{"formula": "tetragonal yttrium scandium germanide (Y₂ScGe₂)", "sg": "P4/mbm", "case": "(101) surface, 9.1 Å slab", "xc": "r2SCAN meta-GGA", "work function [eV]": 3.26}
{"formula": "tetragonal copper hafnium phosphide (CuHfP₂)", "sg": "P4/nmm", "case": "(100) surface, 10.6 Å slab", "xc": "r2SCAN meta-GGA", "work function [eV]": 4.75}